Computed values

We ran PBEsol on the Ti-Mo compound TiMo₃ in Immm and found that its volume is 15.2 Å³ per atom.